First-principles data

crystal	case	functional	shortest bond length Cu-Cu [Å]	longest bond length Cu-Cu [Å]	bond length Cu-Si (to the adsorbate) [Å]
uncovered (111) face of copper	surface Cu atom (bonded to 9 Cu, and to Si of the adsorbate; level with the adsorbate-free surface's top heavy atom) beside intact adsorbed SiCl3, coverage 1.14 per nm²	r2SCAN+rVV10	2.49	2.55	2.24